Calculated properties

A surface Hf atom (bonded to 6 O, and to Cl of the adsorbate; 1.8 Å below the adsorbate-free surface's top heavy atom; one of 2 alike) beside the adsorbed product of the step O-H* + ZrCl4 → O-ZrCl3* + HCl on hydroxylated monoclinic HfO2(-111) surface (2.3 terminal OH/nm², 2.3 bridging OH/nm²) (adsorbed at an areal density of 0.76/nm²) was studied in r²SCAN+rVV10 (remark: the product may have lower forms), where its shortest bond length Hf-O equals 2.06 Å, its longest bond length Hf-O equals 2.29 Å and its bond length Hf-Cl (to the adsorbate) equals 2.71 Å.